{"compound": "a 3-atom Rh cluster on α-cristobalite SiO2(101) with 4.9 NH2 per nm²", "system": "lowest heaped or upright form", "method": "r2SCAN+rVV10", "remark": "the surface is metastable, as it has a lower form", "d_min(Rh-Rh) in the cluster [Å]": 2.31, "shortest distance to a surface N atom [Å]": 2.08, "cluster charge by Bader (QTAIM) partitioning [e]": -0.17, "net spin magnetization of the cluster by Hirshfeld partitioning [Bohr magnetons]": 2.9, "adhesion energy from a single-point free-cluster reference at the supported geometry (positive if bound) [eV]": 2.70}